Simulation summary

monolayer Bi2Te3 stacked on monolayer MoSi2N4 by HSE06 with a spin-orbit shift -> theoretical band gap of MoSi2N4 2.396 eV, theoretical band gap of Bi2Te3 0.439 eV
LaFe2Al (space group Pmma) by r²SCAN + SOC -> orbital moment of Al for c-axis magnetisation -0.003 Bohr magnetons, mL(La) with spins along the a direction -0.008 Bohr magnetons, mL(Al) with spins along the a direction -0.005 Bohr magnetons
Mn2Al intermetallic (space group No. 139) by DFT-r2SCAN (remark: With all its spins parallel, the crystal lies 41 meV per spin above this order in r2SCAN, which is far less than in the model. So its spins don't follow the model, and none of these values can be relied on) -> Weiss temperature θW -2110 K
AlP0.6875Sb0.3125/AlP0.4375Sb0.5625 interface, (001) orientation, at the in-plane lattice constant of InP by HSE06 + SOC (remark: the electron barrier from the first layer into the second and hole barrier from the first layer into the second missed their lab checks) -> ΔEc (AlP0.4375Sb0.5625 relative to AlP0.6875Sb0.3125) 0.276 eV
VSb2F8 (space group No. 15) by r²SCAN + SOC -> V orbital moment for magnetization along [0.82 0 1] -0.027 Bohr magnetons
HgC4N2H4Br2 (space group No. 74) by r²SCAN+rVV10 -> Vzz(Hg) -6.06 ×10²¹ V/m², Hg-site field-gradient asymmetry parameter 0.82, magnitude of e²qQ/h at the Hg site 56.7 MHz, highest Hg NQR frequency 31.3 MHz, N-site field-gradient asymmetry parameter 0.16
zirconium cobalt phosphide Zr3CoP2 (space group No. 11) by DFT-r2SCAN -> plasma energy ħω_p 2.04 eV, root mean square (RMS) electron velocity on the Fermi surface 2.42 ×10⁵ m/s, figure of merit ρ0λ 30.1 ×10⁻¹⁶ Ω m², ħω_p,min 1.47 eV, largest principal plasma frequency 2.75 eV, resistivity × MFP along the best axis 17.5 ×10⁻¹⁶ Ω m²
TiO2-II (space group Pbcn), interstitial O by r²SCAN with HSE06 band edges -> (2+/+) defect level above the top of the valence band 1.23 eV, (2+/+) defect level below the bottom of the conduction band 2.97 eV, (+/0) defect level above the top of the valence band 1.25 eV, (+/0) defect level below the bottom of the conduction band 2.94 eV